Compound  Space group  Case  Method  Remark  Result
monoclinic (P21/c) HfO2 with Sr on 3.12% of the cation sites, compensating vacancies on 1.56% of the O sites and uncompensated vacancies on 3.12% of the O sites  -  stress-free, one quasi-random Hf31SrO61 cell  HSE06 on r2SCAN+rVV10 geometries  not checked against measurements  computed electronic band gap (counting any defect levels) 1.7 eV
amorphous SiO2 with 4.1 OH per nm²  -  adsorbed product of the step O-SiMe(OMe)2* + H2O → O-SiMe(OH)(OMe)* + MeOH (earlier: SiMe(OMe)3 binds at O-H and loses OMe as MeOH), coverage 0.69 per nm²  r2SCAN on r2SCAN+rVV10 geometries  one small patch, and a learned potential made the glass; the surface is metastable, as it has a lower form; the product may have lower forms  ΔVL on adsorption with respect to the adsorbate-free substrate 0.03 eV
baddeleyite-type HfO2  -  defect pair of S at the O position and In at the Hf position, charge 0, spin 1/2, on the O site with 3 Hf at a mean 2.08 Å, about C1 symmetry, nucleus: In with 5 O at 2.07 to 2.38 Å and 1 S at 2.36 Å, part of the defect, 2.36 Å from the atom with the most spin  HSE06  this charge is never the stable one; the isotropic part lacks core polarization  smallest-magnitude principal value of the ¹¹⁵In hyperfine tensor 39.9 MHz; principal ¹¹⁵In hyperfine coupling constant of intermediate magnitude 43.8 MHz; A(¹¹⁵In) principal value (largest in magnitude) 71.2 MHz
C  Fd-3m  Ti on C's site, net spin 0 μB at charge 0 and 1 μB at charge -1  DD-r2SCAN  -  ΔQ (0/-1) 3.59 amu^½ Å; largest atomic displacement between the 0 and -1 charge states 0.48 angstrom
wurtzite GaN  P63mc  defect pair of Fe at the Ga position and B at the Ga position, charge 0, spin 5/2, about C1 symmetry, nucleus: B with 4 N at 1.65 to 1.68 Å, part of the defect, 3.12 Å from the atom with the most spin  HSE06  -  ¹¹B nuclear quadrupole coupling eQV_zz/h 0.13 MHz; atomic spin population (Voronoi partitioning) 0.009 electrons; s contribution to the site's PAW-sphere spin magnetisation 0.001 electrons; PAW-sphere p spin population of the atom 0.003 electrons
reactant complex (RC) for GaF3 + CH3CH(CH3)OH → Ga(CH3CH(CH3)O)F2 + HF (protolysis, gas phase)  -  singlet state  r2SCAN-D4//ωB97X-D3(BJ)  not checked against measurements  enthalpy relative to the separated reactants at 298 K -137.7 kJ mol⁻¹
bare Ir(111)  -  band of the antisymmetric C-H stretch of CH2 bonded to C and Zn (mixed with the antisymmetric C-H stretch of CH3 bonded to C; one mode per cell) at the reacting site before the step ZnEt* → Zn* + Et* (earlier: ZnEt2 dissociates at its bond to Et), 1.0 nm² cell  rev-vdW-DF2  -  avg. bond length (stretching bonds) 1.103 angstrom
WC  P-6m2  vacancy-assisted Cd migration, W-site substitutional–vacancy pair, vacancy also on the W site  optB86b-vdW on r2SCAN geometries  not checked against measurements  solute–vacancy binding enthalpy at 0 K (positive when the pair is bound) 1.00 eV
diffusion of the interstitial O along the coincidence interface of Si-terminated CoSi2(111) with Si-terminated 3C-SiC(111)  -  domain-matched at 9:13 surface unit cells, 13.9° twist, SiC carrying strains of 1.5% and 1.5%  r2SCAN  this method missed its lab check; an idealized interface; some host atoms leave their sites in the lowest form  migration barrier along [-101] 2.47 eV; migration barrier along [1-21] 2.47 eV; minimum migration barrier over directions, relative to the bulk value 1.32 eV; migration barrier in the easiest direction minus the bulk's, plus the segregation energy -0.76 eV
amorphous indium-gallium oxide (3:1 In:Ga)  -  O atom (neighbours Ga at 1.90 Å (which has 4 O), In at 2.08 Å (7 O), In at 2.16 Å (6 O), In at 2.39 Å (6 O)), quenched structure 8, no defects, broadening of 1 eV, energy axis shifted so the ZnO peak matches experiment  r2SCAN with half a core hole  not checked against measurements; a learned potential made the glass  maximum cross-section σ_max of the 1st of 2 O K-edge absorption peaks 1.19 Mb; maximum cross-section σ_max of O K-edge absorption peak 2 of 2 1.06 Mb
Mo vacancy near the interface of amorphous SiO2 on monolayer MoS2  -  3.1 Å into the monolayer MoS2 from interface 1, at a site bonded to 6 S, Fermi level at the VBM of monolayer MoS2, against bcc Mo  HSE06+D3(BJ)  one site in one model; a hybrid's energy for a metal is a doubtful reference; not checked against measurements  ΔHf (q = +1) 7.77 eV
amorphous mixed oxide of indium, gallium and zinc in the atomic proportions 3:2:1  -  O atom (bonded to 3 Ga; 2.48 Å from the defect) at interstitial H (charge -1; as a hydroxyl; nearest metals Ga at 2.3 Å, Ga at 2.6 Å, Zn at 2.6 Å, Ga at 2.7 Å and In at 2.9 Å)  r2SCAN  not checked against measurements; a learned potential made the glass; it may ionize in a larger cell; metals trap two of the electrons, and in HSE06 such forms are almost never as stable as charge +1; without the cell's charged background, about 0.2 eV higher per unit of positive charge; with the core hole its sign may differ  initial-state contribution to the O 1s binding energy shift from the average over O atoms in the defect-free film 0.36 eV; initial-state O 1s core-level binding energy shift relative to the same atom in the defect-free structure -0.25 eV
Ge(110) with one H bonded to every outermost Ge atom  -  etch step Cl2(g) → Cl (on a further Ge) + Cl (on the site's own Ge and its neighbour Ge), with the surface's Ge-Ge and Ge-Ge parted (the first reaction of Cl2 near the Ge-Ge back bond of (*Ge)(*GeH)2GeCl), periodic surface cell, 1.36 nm² in area  transition-state theory on RPBE//r2SCAN+rVV10  r2SCAN+rVV10 missed its lab check on barriers; another bond may react more easily  log10 of the rate per empty site in s⁻¹ for gas-phase reactant at 1 Torr crossing the barrier at 25 °C -10.2; log10 of the rate per empty site in s⁻¹ for gas-phase reactant at 1 Torr crossing the barrier at 250 °C -4.6; log10 of the rate per empty site in s⁻¹ for gas-phase reactant at 1 Torr crossing the barrier at 600 °C -1.5
(32-51) twin boundary in hcp zirconium  -  -  PBEsol  the same calculation in r2SCAN missed its lab check; may depend on the cell's size  GB energy 0.583 J/m2
InAlP2  P-4m2  Ir at the Al position, under the most favourable growth conditions for the dopant, Δμ_Ir = -1.21 eV and Δμ_Al = -0.86 eV relative to the elemental phases  r2SCAN with HSE06 band edges  a lower state may be missing; not checked against measurements  E_f(q = +1, EF = E_VBM) 2.02 eV; E_f(q = 0, EF = E_VBM) 2.75 eV; defect formation enthalpy with the Fermi energy at midgap 2.75 eV
gas-phase NH3 addition to MoO2(acac)2 forming Mo(NH2O)(acac)2(OH)  -  acac: acetylacetonate  ωB97X-D3(BJ)  -  hydrogen–nitrogen distance across the broken bond in the product 3.53 angstrom; H-N Mayer BO (cleaved bond, product) 0.00; H–O internuclear separation for the product's new bond 0.96 angstrom; Mayer bond order of the new H-O bond in the product 0.94; N–O internuclear separation for the product's new bond 1.38 angstrom; Mayer bond order of the new N-O bond in the product 1.01
gaseous RuCpCl(CO)  -  name: carbonylchloro(cyclopentadienyl)ruthenium  binary-encounter-Bethe (BEB) theory on G0W0 levels//ωB97X-D3(BJ)  not checked against measurements  total cross section for ionization by electron impact at 70 eV 24.4 Å²; total cross section for ionization by electron impact at 100 eV 23.8 Å²; total cross section for ionization by electron impact at 200 eV 19.1 Å²; total cross section for ionization by electron impact at 500 eV 11.3 Å²; total cross section for ionization by electron impact at 1000 eV 6.86 Å²
2H-AlN  -  defect pair of Ga at the Al position and C at the N position, charge 0, spin 1/2, about C1 symmetry, nucleus: Ga with 1 C at 1.93 Å and 3 N at 1.95 to 1.96 Å, part of the defect, 1.93 Å from the atom with the most spin  PBEsol on HSE06 geometries  the isotropic part lacks core polarization  isotropic hf interaction constant a of ⁶⁹Ga -85.9 MHz; b(⁶⁹Ga) (axial hf term, A∥ = a + 2b) 2.61 MHz
Ni3Si  Pm-3m  Ca on Ni's site, rich limits set by the pure elements or spontaneous vacancies, ignoring other compounds  optB86b-vdW on r2SCAN geometries  not checked against measurements  solution energy of Ca under Ni-rich conditions, relative to bulk Ca 2.66 eV; solution energy of Ca under Si-rich conditions, relative to bulk Ca 2.06 eV
amorphous mixed oxide of indium, gallium and zinc in the atomic proportions 4:1:1  -  O atom (bonded to 4 In; 2.68 Å from the defect) at an O vacancy holding two H (charge 0; as two H on metals; the missing O was bonded to 3 In; nearest metals In at 2.1 Å, In at 2.2 Å, In at 2.2 Å, In at 3.0 Å and In at 3.4 Å)  r2SCAN  such values missed their lab check; a learned potential made the glass  nuclear quadrupole coupling constant C_Q of ¹⁷O 2.08 MHz; EFG tensor asymmetry 0.66
rutile GeO2  P42/mnm  Ag on Ge's site, charge -1, spin 1, about D2h symmetry, nucleus: O with 3 Ge at 1.86 to 1.90 Å, 4.38 Å from the atom with the most spin, mean of 2 alike  HSE06  -  PAW-sphere p spin population of the atom 0.012 electrons
cubic La2O3  Ia-3  W interstitial defect  DD-RSH-CAM  a lower state may be missing; spin-orbit coupling matters here, and is left out; less sure for a partly filled d or f shell; r2SCAN misplaces the host's 4f levels; a charge may not be stable; the host's gap may be too wide; this method missed its lab check  transition level ε(+5/+4) measured from the VBM 3.27 eV; transition level ε(+5/+4) measured down from the CBM 2.95 eV; transition level ε(+4/+3) measured from the VBM 3.42 eV; transition level ε(+4/+3) measured down from the CBM 2.80 eV; transition level ε(+3/+2) measured from the VBM 4.51 eV; transition level ε(+3/+2) measured down from the CBM 1.71 eV
hydroxylated α-Al2O3(0001) surface with 15.3 bridging OH groups per nm²  -  Si atom (in Cl2Si; bonded to 2 Cl, and to 3 O of the surface) of the adsorbed product of the step O-H* + O-SiCl3* → (O)2SiCl2* + HCl (earlier: SiCl4 binds at O-H and loses Cl as HCl), coverage 0.73 × 10¹⁴ cm⁻²  r2SCAN+rVV10  the product may have lower forms  minimum Si–Cl bond length 2.19 angstrom; distance from Si to its farthest bonded Cl neighbor 2.23 angstrom; minimum Si–O bond distance to the substrate 1.63 angstrom; largest Si(adsorbate)–O(surface) bond distance 2.02 angstrom; perpendicular height above the outermost heavy atom of the adsorbate-free substrate 0.8 angstrom
vacant As site close to the coherent, pseudomorphic Al0.25Ga0.75As/GaAs(001) interface  -  d = 3.5 Å from interface 1 into GaAs, NN: 4 Ga  HSE06  one site in one model  net magnetic moment (spin only) in charge state 0 1 Bohr magnetons; nearest Ga–Ga spacing across the vacancy for q = 0 2.89 angstrom; largest local magnetic moment by Hirshfeld analysis, on Ga, charge state 0 0.31 Bohr magnetons